| formula | symmetry | method | result |
|---|---|---|---|
| LaMnSbO6 | P312, No. 149 | r2SCAN | D_calc 5.75 g/cm³; energy relative to competing phases -39 meV per atom; atomisation energy per atom 5.40 eV atom⁻¹ |
| Li7Nb12O24 | P-1, No. 2 | r2SCAN | D_calc 5.49 g/cm³; energy relative to competing phases 75 meV per atom; atomisation energy per atom 6.23 eV atom⁻¹; DOS(EF) 0.14 per eV per atom |
| La4Mg3Ni2 | P2/m, No. 10 | r2SCAN | D_calc 5.08 g/cm³; energy relative to competing phases 0 meV per atom; atomisation energy per atom 3.55 eV atom⁻¹; DOS(EF) 0.96 per eV per atom |
| Ba2NiZn | P63/mmc, No. 194 | r2SCAN+rVV10 | D_calc 4.75 g/cm³; energy relative to competing phases 45 meV per atom; atomisation energy per atom 2.85 eV atom⁻¹; DOS(EF) 0.62 per eV per atom |
| Mg5O(OH)8 | P-3m1 | r2SCAN+rVV10 | D_calc 2.58 g/cm³; energy relative to competing phases 10 meV per atom; atomisation energy per atom 4.43 eV atom⁻¹ |
| InGeTe3 | P-31m, No. 162 | r2SCAN+rVV10 | D_calc 5.94 g/cm³; energy relative to competing phases -25 meV per atom; atomisation energy per atom 3.11 eV atom⁻¹ |
| Y5Au2 | C2/c | r2SCAN | D_calc 7.02 g/cm³; energy relative to competing phases 28 meV per atom; atomisation energy per atom 4.50 eV atom⁻¹; DOS(EF) 0.84 per eV per atom |
| Dy6InS4 | Cmcm, No. 63 | r2SCAN | D_calc 7.89 g/cm³; energy relative to competing phases -8 meV per atom; DOS(EF) 0.44 per eV per atom |